At the r2SCAN+rVV10 level, Pd_1 on Os(0001) (remark: this method missed its lab check on metal adatoms) shows an E_ads (vs. isolated atom, negative = bound) of -4.409 eV. According to r2SCAN+rVV10 with HSE06 band edges, Pd on Mo's site in 3R-MoS2 [R3m] (with the pure elements as reservoirs) (remark: a lower state may be missing; not checked against measurements) has a formation energy ΔE_f with the Fermi level at the center of the bandgap of 5.11 eV and a q minimizing the formation energy E_f(q) at E_F = E_g/2 above the VBM of -1 e. According to LAK on r2SCAN geometries, Pmc21 MgZnO2 doped with 2.6×10^21 cm^-3 Hf on Zn sites (12.5% substitution) (ordered alloy, periodic array of neutral dopants, at the undoped r2SCAN lattice, no spin-orbit coupling) (remark: not checked against measurements; the host is distorted throughout the cell) has a mean energy of the Hf d level in the conduction band relative to the VBM of 6.65 eV, a lower edge of the resonant Hf d level in the CB with respect to the VBM of 5.61 eV, an E_max(Hf d level in CB) − E_v of 7.79 eV, a fractional occupancy f of the Hf d resonance in the conduction band of 0.0 % and a dopant (Hf) contribution to the Hf d level within the conduction band (CB) of 52 %. At the ωB97M-V/C-PCM//B3LYP-D4 level, the aqueous SiF3-OSiH3 + HF2⁻ reaction (Si–O cleavage, SiO2 cluster model) (6 further explicit waters, etchant at 1 mol/L, associative path) (remark: this method missed its lab check; the change with temperature is unreliable) shows a per-bond log10 TST rate (rate in s⁻¹) for 1 M etchant at T = 80 °C of 6.3. According to DFT (r2SCAN), a Ga atom (bonded to 4 O; 2.61 Å from the defect) at interstitial H (charge -1; as a hydroxyl; nearest metals Zn at 2.4 Å, In at 2.6 Å, Ga at 2.6 Å, In at 2.7 Å and In at 2.9 Å) in amorphous multicomponent oxide with In, Ga and Zn cations in a mole ratio of 3:1:1 (remark: such values missed their lab check; a learned potential made the glass; metals trap two of the electrons, and in HSE06 such forms are almost never as stable as charge +1; includes a lasting rearrangement of the glass) has a ⁷¹Ga QCC (C_Q) of -7.3 MHz and an EFG tensor asymmetry of 0.39. According to r2SCAN with HSE06 band edges, a substitutional oxygen impurity at the arsenic site in ordered AlSb0.125As0.875 [#216] (an ordered alloy, on the 24g site with 4 Al neighbours at a mean 2.47 Å, in the growth that favours it most, with chemical potentials relative to the elements of -5.51 eV for O and -1.25 eV for As) (remark: not checked against measurements) has a formation energy at the VBM for charge state +1 of 1.87 eV, a formation energy at the VBM for charge state 0 of 3.00 eV, a formation energy at the VBM for charge state -1 of 3.92 eV and a formation energy ΔE_f with the Fermi level at the center of the bandgap of 2.70 eV. According to DFT (r2SCAN), a freestanding 1.1-nm-thick (100)-oriented thin film of Al2Cu [#140] (11 atomic layers, both faces Al-terminated and cut 1.09 Å above the next Al layer, with 3.5 F atoms/nm² adsorbed in an ordered layer on the top face) (remark: partly reconstructed from the ideal cut) has a relaxed interlayer distance between layers 1 and 2 from the top of 0.968 Å, a relaxed interlayer distance between layers 2 and 3 from the top of 0.766 Å and a relaxed interlayer distance between layers 3 and 4 from the top of 1.101 Å. At the r2SCAN molecular dynamics level, one impact of a neutral 50 eV Ar atom on bare TiN(100) (incident along the normal, on a line that passes 1.08 Å from N at the top and 1.12 Å from Ti 0.2 Å below the top, slab at 0 K, depths below the host's highest atom, negative above it) (remark: one trajectory, not a mean) shows a kinetic energy of the projectile at t = 0.8 fs of 50.03 eV, a kinetic energy of the projectile at t = 5 fs of 50.01 eV, a kinetic energy of the projectile at t = 9.2 fs of 49.81 eV, a kinetic energy of the projectile at t = 13.4 fs of 48.22 eV, a kinetic energy of the projectile at t = 17.8 fs of 40.37 eV and a kinetic energy of the projectile at t = 22.9 fs of 20.91 eV. At the ωB97X-D3(BJ) level, the ReCl5 + Al(CH3)3 → Re(CH3)Cl4 + Al(CH3)2Cl TS (ligand exchange, gas phase) (triplet path, step 2 of 2) shows a r(Re–Cl) of the scissile bond of 3.61 Å, a MBO(Re–Cl) for the bond broken during the reaction of 0.10, a r(Al–C) of the scissile bond of 2.79 Å, a MBO(Al–C) for the bond broken during the reaction of 0.15, a separation of the rhenium and carbon atoms between which the reaction forms a bond of 2.15 Å and a Re–C Mayer BO (bond made in the reaction) of 0.93. According to transition-state theory with Eckart tunneling on ωB97M-V//ωB97X-D3(BJ), the gas-phase protolysis MgCp2 + CH3OH → Mg(CH3O)Cp + CpH (remark: this method missed its lab check on rates) has a log10 k at 100 °C (high-pressure limit, k in cm³ molecule⁻¹ s⁻¹) of -16.5, a log10 k at 200 °C (high-pressure limit, k in cm³ molecule⁻¹ s⁻¹) of -15.8, a log10 k at 300 °C (high-pressure limit, k in cm³ molecule⁻¹ s⁻¹) of -15.4 and a log10 k at 400 °C (high-pressure limit, k in cm³ molecule⁻¹ s⁻¹) of -15.1. According to LDA on PBEsol geometries, indium atoms randomly occupying aluminum lattice sites in Al3Sc [#221] (5.8 per 100 lattice sites, or 8% of the Al sites) has an electronic density of states at the Fermi energy, N(E_F) of 0.34 states/(eV atom). At the LAK on r2SCAN geometries level, an O atom (bonded to 2 Ga and 1 Zn; 3.78 Å from the defect) at an O vacancy holding one H (charge +1; as H on metal; the missing O was bonded to 1 In, 1 Ga and 2 Zn; nearest metals Zn at 1.9 Å, Zn at 2.0 Å, Ga at 2.4 Å, In at 2.4 Å and Zn at 2.9 Å) in amorphous In-Ga-Zn oxide (In:Ga:Zn = 1:3:6) (remark: such values missed their lab check; a learned potential made the glass) shows a ¹⁷O quadrupole coupling C_Q (eQV_zz/h) of 5.43 MHz.